DFT results

crystal  symmetry  system  functional  remark  result  lab value
Nb₂S  C2/m  -  DFT-PBEsol  -  density of states within about 0.4 eV of the Fermi energy 0.602 states/eV per atom  -
NiNbGe₂(1 0 0)  P4/nmm  11.0 Å film  DFT-PBEsol  -  density of states within about 0.2 eV of the Fermi energy 0.849 states/eV per atom; maximum site-projected spin moment 0.000 Bohr magnetons  -
PtAg(1 1 0)  P4/nmm  3.9 Å film  r²SCAN+SOC  doubtful: it includes the strain energy of another functional's geometry  surface energy σ 1.6 J/m²  -
Pd₃Ag₇  P1̄  Ag-site Zn (site 3 of 4), 1 in 21  DFT-r2SCAN  -  substitutional energy -0.6 eV  -
SrRuO₃  C222₁  Sr-site K (10-fold site), 1 in 8  DFT-HSE06  doubtful: the cell isn't fully relaxed  substitutional energy 3.7 eV  -
BaAl₂O₄  P6₃22  O-site Br (5-fold site), 4.17% Br  DFT-r2SCAN  -  total magnetization of the cell 1 Bohr magnetons; maximum site-projected spin moment 0.033 Bohr magnetons  -
In₃GaP₂Sb₂  Pm  neutral Sb vacancy (next to 1 Ga and 3 In), 32-atom cell  r²SCAN+D3(BJ)+SOC  -  density of states within about 0.4 eV of the Fermi energy 0.130 states/eV per atom  -
MgIn₂Ga₂(1 0 0)  P4/mbm  3.6 Å film  DFT-r2SCAN  -  mean nearest-neighbour distance 2.706 Å; extent of the slab's atomic coordinates along the surface normal 1.824 Å; smallest interatomic separation 2.617 Å  -
AgAl  C2/m  neutral Al on the Ag site (next to 8 Ag and 4 Al), 24-atom cell  DFT-r2SCAN  -  average displacement of first-nearest-neighbor atoms away from the defect site -0.019 Å; largest displacement magnitude among host-lattice atoms 0.087 Å  -
TaNiSi  Pnma  neutral Ni-on-Ta antisite, 24-atom cell  DFT-HSE06  -  density of states within about 0.4 eV of the Fermi energy 0.351 states/eV per atom  -
YScAu₂Ge₂  P3m1  Au-site Ag (7-fold site), 1 in 8  DFT-r2SCAN  -  substitutional energy 0.8 eV  -
CrMoF₆  R3̄  -  r²SCAN+rVV10  -  maximum site-projected spin moment 2.626 Bohr magnetons  -
Hf₂SnSSe₅  Cm  Se-site P (site 3 of 3), 1 in 30  rVV10  -  calculated occupied-unoccupied gap 0.000 eV  -
ordered Zr₀.₄Ti₀.₆C(0 1 0)  Immm  8.9 Å film  DFT-r2SCAN  -  mean nearest-neighbour distance 2.183 Å; extent of the slab's atomic coordinates along the surface normal 6.836 Å; smallest interatomic separation 2.069 Å  -
Sb4Se3Te3  Immm  (100) surface, 8.5 Å film  HLE17  -  calculated E_gap 0.0 eV  bulk Sb2Se1.5Te1.5 (alloy): optical gap 0.09 eV (optical properties)
IrPdGe₂(1 0 0)  Pmn2₁  7.3 Å film  HISS+SOC  -  calculated E_gap 0.0 eV  -
RhCo₈(1 0 0)  I4/mmm  11.2 Å film  DFT-HSE06  -  net magnetization 1.8 μB/atom  -
Nb₄BSi  P4/mcc  -  DFT-r2SCAN  -  calculated E_gap 0.0 eV  -
HfTi₃Pt₆Ni₆  Fmm2  -  MACE-MPA-0 (machine-learned potential)  -  incompressibility 223 GPa  -
Ti₂Co₃Ni₄Al₅  P4mm  -  AM05  -  density of states within about 0.4 eV of the Fermi energy 0.711 states/eV per atom  -
Nb₂WMoS₈  Pm  Nb-site Bi (site 1 of 2), 1 in 4  r²SCAN+D3(BJ)  -  lattice parameter a 5.804 Å; b lattice parameter 3.320 Å; unit cell dimension c 12.18 Å; average bond length at the dopant site (6 nearest neighbors) 2.650 Å; relative change in volume per atom 4.515 %  -
Ca₂PtP  -  (010) slab, about 9 Å thick (on the ordered crystal's own axes), with Sr for the outermost Ca  DFT-r2SCAN  -  density of states within about 0.2 eV of the Fermi energy 0.406 states/eV per atom  -
WTiMo₂Te₈  P6̄m2  -  HISS  -  density of states within about 0.4 eV of the Fermi energy 0.076 states/eV per atom  -
NaMg₂AlSe₄  I4̄2m  -  OFR2  doubtful: it includes the strain energy of another functional's geometry  formation energy from the elements -1.2 eV atom⁻¹  -